SnInAg2 [P4/mmm] by r2SCAN+rVV10 -> electronic density of states near the Fermi level (within about 0.2 eV) 0.308 states/eV per atom, ⟨v_F⟩ 12.20 10⁵ m/s
ordered Cd0.5Zn0.5Se [Pmc2_1] by PBE -> compression modulus 50 GPa
CuAl [P4/mmm], +2% (110) biaxial strain, out-of-plane dimension fixed by PET-OMAD-S (machine-learned potential) (remark: doubtful: it relaxed to a cell whose proportions differ from the given one's by over 8%) -> lowest zone-center optical phonon frequency (negative if imaginary) 191.8 cm⁻¹
CoI2 (cobaltous iodide) [C2/m] by r²SCAN -> magnetic moment per atom 0.0 μB per atom
NiO8Cl2, sheet, in-plane strain: -0.5%, biaxial by PBEsol+U -> electron affinity (EA) 4.7 eV
Sr2TiNbO6 [P4/mmm] by r²SCAN -> cell length a 3.982 Å, c-axis length 7.954 Å, density 5.425 g/cm^3, average nearest-neighbor distance 2.135 Å, d_min(Sr–first shell) 2.732 Å, distance from Sr to its farthest first-shell neighbor 2.898 Å
ordered In0.25Al0.75N [P3m1] by GW (G₀W₀@PBE) -> calculated E_g 2.6 eV
ordered PbHf0.5Ti0.5O3 [P4mm], +1.6% (110) biaxial strain, out-of-plane dimension fixed by MACE-MPA-0 (machine-learned potential) -> E_strain 5.041 meV atom⁻¹, average in-plane normal stress (+ tensile, − compressive) 3.416 GPa